Computed values

crystal	space group	system	theory	remark	result
tetragonal Ca2Pd3NiAs4	No. 115	neutral nickel-on-arsenic antisite defect (site 2 of 3), 30-atom host supercell	DFT-r2SCAN	-	electronic density of states near the Fermi level (within about 0.4 eV) 0.524 states/eV per atom
rhombohedral NaSr3TaO6	No. 167	neutral tantalum-on-sodium antisite defect, pure-element reservoirs, 44-atom supercell	r²SCAN+D3(BJ)-ATM	-	E_f 3.66 eV
orthorhombic silver aluminium sulfide(010) surface	No. 33	7.9 Å thick film	DFT-HSE06	-	EA 3.52 eV
LiHAlPO5	P-1	-	PBEsol+D3(BJ)	-	computed largest eigenvalue gap in the neighborhood of the Fermi level 5.897 eV; computed ε(lowest unoccupied) − ε(highest occupied) 5.897 eV
MoMn2Ga	Fm-3m	(110) surface, 6.2 Å film	BEEF-vdW	doubtful	work function 4.63 eV
NiSnSb	R-3m	In substituting for Sn, 25% In	DFT-r2SCAN	-	electronic density of states near the Fermi level (within about 0.4 eV) 0.448 states/eV per atom
ScInCr2O8	P-3m1	-	N12	-	50th-percentile optical transition energy 4.662 eV
rhombohedral ordered GeS0.25Se0.25Te0.5	No. 160	neutral tellurium-site vacancy (site 1 of 2), pure-element reservoirs, 32-atom supercell	PET-OMat-S (machine-learned potential)	-	E_f 1.67 eV
La3Mn2Sb3O14	R-3m	Ga substituting for Mn (8-fold site), 1 in 4	r²SCAN+rVV10	-	net spin magnetisation per cell 15.93 Bohr magnetons; largest local magnetic moment (spin contribution) 4.392 Bohr magnetons
tetragonal Cs2SeF4Cl2(101) surface	No. 87	11.6 Å thick film	HISS+SOC	-	computed lowest direct bandgap 4.402 eV
Ta2W	-	slab cut parallel to the (110) plane, ~9 Å slab cut parallel to {611} of the cubic parent structure, with Mn occupying the outermost W sites	DFT-PBEsol	-	net magnetic moment μ 0.30 μ_B/atom
orthorhombic PdAg2(001) surface	No. 62	13.6 Å thick film	DFT-r2SCAN	-	work function 4.53 eV
orthorhombic Ti4Ta4C7N	No. 43	two widely spaced dopants	vdW-DF3-opt2	-	electronic density of states near the Fermi level (within about 0.4 eV) 0.302 states/eV per atom
monoclinic RbO8(100) surface	No. 12	10.5 Å thick film	DFT-HSE06	-	electronic density of states near the Fermi level (within about 0.2 eV) 0.195 states/eV per atom
hexagonal Y3IrAu2In3	No. 189	-	DFT-r2SCAN	-	electronic density of states near the Fermi level (within about 0.2 eV) 0.637 states/eV per atom
AgAlSiTeSe3	P1	-	DFT-HSE06	-	crystal density 4.724 g cm⁻³; mean distance to the closest neighbouring atom 2.395 Å; unit-cell parameter a 5.851 Å; lattice constant b 6.024 Å; c lattice constant 6.626 Å; average nearest-neighbor distance around Te (CN = 3) 2.636 Å